Within DFT (PBEsol), spinel MgV2O4 (-1.6% uniaxial strain along [001]) (remark: not the ground state) is found to have a calculated band gap of 0.00 eV.
Within OFR2, Hf2Ti2CN3 [P-3m1, No. 164] is found to have a calculated band gap of 0.00 eV.
Within DFT (PBEsol), TaPd [P4/nmm, No. 129] is found to have a calculated band gap of 0.00 eV.
Ge5Sn [P-3m1] was studied in optB86b-vdW, where its calculated band gap equals 0.00 eV.